Task: estimate the PET-OMat-S (machine-learned potential) result for BiHgLi$_2$ in F$\bar{4}$3m.
Answer: lowest zone-center optical phonon frequency (negative if imaginary) 64.50 cm^-1

Task: estimate the DFT-PBEsol result for Ge$_2$MnNb in P2$_1$.
Answer: density 8.109 g/cm3, average nearest-neighbor distance ⟨d$_{NN}$⟩ 2.490 Å, a-axis lattice constant 4.925 Å, length of lattice vector b 4.932 Å, unit cell dimension c 4.942 Å and lattice parameter β (conventional cell) 90.45 deg

Q: What does MS2 give for Ge$_2$TaZr in Pmm2?
A: The cell volume per atom is 17.7 Å^3/atom.

Task: estimate the MACE-MPA-0+D3(BJ) (machine-learned potential) result for InO$_6$RbZr$_2$ in I$\bar{4}$2m (at 2 gigapascals).
Answer: cell volume per atom 13.6 Å^3/atom

Task: estimate the r²SCANh result for ScGaB2N4 in P-42m.
Answer: computed E$_{gap}$ 3.45 eV

Q: What does HSE06@PBE give for ordered Ga$_{0.8}$Al$_{0.2}$P in I$\bar{4}$?
A: The computed E$_g$^dir is 2.871 eV.

Task: estimate the DFT (r2SCAN) result for Ba2LaCu2TlO7 in Pmm2.
Answer: computed E$_{gap}$ 0.00 eV

Task: estimate the DFT-PBEsol result for Ag$_2$Br$_6$Sn in Fm$\bar{3}$m.
Answer: formation energy from the elements -0.31 eV atom⁻¹